[r2SCAN on HSE06 geometries] wurtzite AlN (space group P63mc), vanadium (V, which isn't a vacancy) on Al's site, charge -1, spin 3/2, about C1 symmetry, nucleus: Al with 4 N at 1.85 to 1.91 Å, 3.03 Å from the atom with the most spin, mean of 2 alike (remark: the isotropic part lacks core polarization): isotropic component of the aluminum-27 hyperfine interaction = 5.64 MHz, b(²⁷Al) = (A_∥ − A_iso)/2 = 0.61 MHz
[HSE06] theta-Al2O3, Si–Si complex (Si_Al–Si_Al), charge +1, spin 1/2, on the Al site with 4 O at a mean 1.77 Å and the Al site with 4 O at a mean 1.77 Å, about Cs symmetry, nucleus: Al with 6 O at 1.85 to 1.99 Å, 3.28 Å from the atom with the most spin, mean of 2 alike (remark: this charge is never the stable one; the isotropic part lacks core polarization): isotropic component of the aluminum-27 hyperfine interaction = 29.7 MHz, b(²⁷Al) = (A_∥ − A_iso)/2 = 1.67 MHz